First-principles data

## CdCeCu2 (P63/mmc)
MACE-MPA-0 (machine-learned potential) results
bulk modulus: 62 GPa

## MnFe$_{3}$Pt$_{12}$ (Im$\bar{3}$m)
MACE-MPA-0 (machine-learned potential) results
remark: not the ground state
longitudinal speed of sound in a polycrystal: 4.578 km/s
transverse speed of sound in a polycrystal: 2.320 km/s
elastic Debye temperature: 313.7 K